| Compound | Symmetry | Method | Remark | Enthalpy of formation [eV atom⁻¹] |
|---|---|---|---|---|
| BaPtS | P63/mmc | HSE06 hybrid DFT | doubtful: it includes the strain energy of another functional's geometry | -1.31 |